Computed values

crystal	symmetry	system	theory	remark	heat of formation [eV atom⁻¹]
orthorhombic ordered Ta0.5Nb0.5N	Amm2, No. 38	ordered Amm2 structure with 42% unlike-atom pairs	PET-OMAD-S (machine-learned potential)	-	-1.36
tetragonal Pb2TiSnO6	I4mm, No. 107	-	SevenNet-l3i5 (machine-learned potential)	-	-1.83
orthorhombic ordered Zr0.25Ti0.75Si	Pmm2, No. 25	-	r2SCAN meta-GGA	doubtful: it includes the strain energy of another functional's geometry	-0.51
Pb2CGe	P-4m2	-	DFT (PBEsol)	-	0.97
trigonal Pb3SSe2	P-3m1, No. 164	-	MACE-MPA-0 (machine-learned potential)	-	-0.56
cubic Li2AuSb	F-43m, No. 216	-	DFT (PBEsol)	-	-0.56
hexagonal TaWB4	P-6m2, No. 187	-	PET-OMat-S (machine-learned potential)	-	-0.46
orthorhombic ordered Ta1.5Nb0.5S5	Pmm2, No. 25	-	MACE-MPA-0 (machine-learned potential)	-	-0.62